amorphous SiO2 with 4.1 OH per nm², reaction O-H* + Ru(acac)2(CO)2 → O-Ru(acac)(CO)2* + Hacac (Ru(acac)2(CO)2 = bis(acetylacetonato)dicarbonylruthenium) at a full inhibitor layer of (dimethylamino)trimethylsilane (bound by SiMe3(NMe2) + H* → SiC3H9* + C2H7N; 2.8 per nm²), less one molecule per cell,, 1.45 nm² cell, gas at 10 Pa by transition-state theory on rev-vdW-DF2//r²SCAN+rVV10 (remark: not checked against measurements; crowded by its periodic images; from a constrained structure, not a true saddle; one patch of a glass that a learned potential made; the slab has a lower form; the top may be a constrained point on the way into the layer; with estimated vibrations) -> Arrhenius activation energy for reaction from the adsorbed state (250 °C) 1.60 eV, log10 of the rate constant from the adsorbed state in s⁻¹ at 250 °C -4.4